Simulation summary

Within harmonic transition-state theory on RPBE//rev-vdW-DF2, the reaction Ru(cymene)(chd)* + O* → Ru(cyclo[CH2CHCHCHCHCH])(cymene)* + OH* on Ru(10-11) (chd: 1,3-cyclohexadiene, cymene: p-cymene) (remark: an adsorbate's ring lies on the surface, and has nearly left its metal) is found to have a base-10 logarithm of the per-site reverse rate constant in s⁻¹ at 300 °C and unit coverages of -18.4.